According to LDA, Y-doped SrHfO₃ perovskite with 1 Y on Hf sites and 1 interstitial hydrogen per 8 f.u. (stress-free P1 cell, most stable ordering found, pseudocubic frame with a ≤ b ≤ c) (remark: the same calculation in PBEsol on the r2SCAN+rVV10 structure missed its lab check) has an ε_∞ along a of 4.40, an ε_∞ (E ∥ b) of 4.31 and an optical dielectric constant along the c axis of 4.41.
According to PBEsol on r2SCAN+rVV10 geometries, rutile TiO2 with 2 Ga for Ti and 1 O vacancy in 8 formula units (lowest arrangement found, (110) film clamped to the lattice of IrO2, space group P1, the ideal rutile cell's axes a ≤ b) (remark: this method missed its lab check; for one orientation of the dopants) has an ε_∞ along a of 6.08, an ε_∞ (E ∥ b) of 6.31 and an optical dielectric constant along the c axis of 6.98.
According to LDA, Ti-site co-substituted BaTiO₃ perovskite (1 Mg + 2 Ta, 8-f.u. cell) (most favorable arrangement found, cell and ions relaxed, space group Cm (No. 8), referred to pseudo-cubic axes a ≤ b ≤ c) (remark: the same calculation in PBEsol on the r2SCAN+rVV10 structure missed its lab check) has an ε_∞ along a of 5.67, an ε_∞ (E ∥ b) of 5.67 and an optical dielectric constant along the c axis of 5.61.
According to PBEsol, a rutile TiO₂ supercell (12 formula units) with 4 Mg and 8 Ta substituting for Ti atoms (zero-stress geometry in P42/mnm, lowest-energy atomic arrangement found, directions of the perfect rutile cell, taking a ≤ b) (remark: the same calculation in PBEsol on the r2SCAN+rVV10 structure missed its lab check) has an ε_∞ along a of 4.98, an ε_∞ (E ∥ b) of 4.98 and an optical dielectric constant along the c axis of 5.44.
According to LDA, Al-doped rutile TiO₂ with 2 Al replacing Ti and 1 O vacancy per 8 formula units (lowest-energy arrangement considered, 0% biaxial epitaxial strain, (001) film, space group Cm, No. 8, ideal rutile axes ordered a ≤ b) (remark: the same calculation in PBEsol on the r2SCAN+rVV10 structure missed its lab check) has an ε_∞ along a of 5.63, an ε_∞ (E ∥ b) of 5.63 and an optical dielectric constant along the c axis of 6.55.
At the PBEsol on r2SCAN+rVV10 geometries level, BaTiO₃ crystallized in a perovskite lattice ((110) film, +2% biaxial epitaxial strain, Cm phase, a_pc ≤ b_pc) (remark: this method missed its lab check) shows an ε_∞ along a of 5.70, an ε_∞ (E ∥ b) of 5.70 and an optical dielectric constant along the c axis of 5.51.
According to PBEsol on r2SCAN+rVV10 geometries, Sr₄Ti₃O₁₀ (Ruddlesden-Popper) ((001) film at -3% biaxial strain, space group Cmce, the ideal Ruddlesden-Popper cell's axes a ≤ b) (remark: this method missed its lab check; the Ruddlesden-Popper cell can't hold tilts that may lower it) has an ε_∞ along a of 5.83, an ε_∞ (E ∥ b) of 5.83 and an optical dielectric constant along the c axis of 5.42.
According to PBEsol, perovskite CaTiO₃:La,Al (2 La_Ca + 2 Al_Ti per 8 f.u.) (single quasirandom supercell with P1 symmetry at zero stress, pseudocubic axes a, b, c from shortest to longest) (remark: the same calculation in PBEsol on the r2SCAN+rVV10 structure missed its lab check) has an ε_∞ along a of 5.64, an ε_∞ (E ∥ b) of 5.63 and an optical dielectric constant along the c axis of 5.71.
According to PBEsol, r-TiO₂ (rutile phase) ((110) film strained 25% of the way to the lattice of IrO2, space group Cmm2, the ideal rutile cell's axes a ≤ b) (remark: the same calculation in PBEsol on the r2SCAN+rVV10 structure missed its lab check) has an ε_∞ along a of 7.39, an ε_∞ (E ∥ b) of 7.39 and an optical dielectric constant along the c axis of 8.49.
According to PBEsol on r2SCAN+rVV10 geometries, Hf-alloyed CaTiO₃ perovskite with 5 Hf on the Ti sublattice per 8 formula units (single quasirandom supercell with P1 symmetry at zero stress, pseudocubic axes a, b, c from shortest to longest) (remark: this method missed its lab check) has an ε_∞ along a of 4.99, an ε_∞ (E ∥ b) of 4.87 and an optical dielectric constant along the c axis of 4.89.
At the PBEsol on r2SCAN+rVV10 geometries level, Si-substituted rutile TiO₂ (1 Si_Ti per 8-f.u. cell) (stress-free, space group C2/m, the ideal rutile cell's axes a ≤ b) (remark: this method missed its lab check) shows an ε_∞ along a of 6.72, an ε_∞ (E ∥ b) of 6.72 and an optical dielectric constant along the c axis of 8.04.
At the PBEsol on r2SCAN+rVV10 geometries level, anatase TiO2 with 1 La for Ti and 1 interstitial H in 8 formula units (lowest arrangement found, stress-free, space group P1, the ideal anatase cell's axes a ≤ b) (remark: this method missed its lab check) shows an ε_∞ along a of 6.27, an ε_∞ (E ∥ b) of 5.88 and an optical dielectric constant along the c axis of 5.74.
According to PBEsol on r2SCAN+rVV10 geometries, perovskite SrTiO3 with 3 Ba for Sr in 4 formula units (lowest arrangement found, (001) film at -2% biaxial strain, space group P4mm, pseudocubic axes a ≤ b) (remark: this method missed its lab check; for one orientation of the dopants) has an ε_∞ along a of 6.30, an ε_∞ (E ∥ b) of 6.30 and an optical dielectric constant along the c axis of 5.46.
According to LDA, rutile-type TiO₂ with 1 Al on the Ti sublattice and 1 F on the O sublattice per 8-formula-unit cell (lowest-energy configuration found, (101) film coherently strained to MoO₂, space group P1, ideal rutile axes) (remark: the same calculation in PBEsol on the r2SCAN+rVV10 structure missed its lab check; for one orientation of the dopants) has an ε_∞ along a of 5.75, an ε_∞ (E ∥ b) of 6.02 and an optical dielectric constant along the c axis of 7.31.
According to PBEsol on r2SCAN+rVV10 geometries, perovskite SrTiO3 with 6 Ba for Sr in 8 formula units (one quasi-random cell, stress-free, space group Cm, pseudocubic axes a ≤ b ≤ c) (remark: this method missed its lab check) has an ε_∞ along a of 6.08, an ε_∞ (E ∥ b) of 6.01 and an optical dielectric constant along the c axis of 6.01.
According to LDA, a perovskite SrHfO₃ supercell of 8 formula units with 1 Hf replaced by Sr and 1 O removed (stress-free P1 cell, most stable ordering found, pseudocubic frame with a ≤ b ≤ c) (remark: the same calculation in PBEsol on the r2SCAN+rVV10 structure missed its lab check) has an ε_∞ along a of 4.35, an ε_∞ (E ∥ b) of 4.33 and an optical dielectric constant along the c axis of 4.31.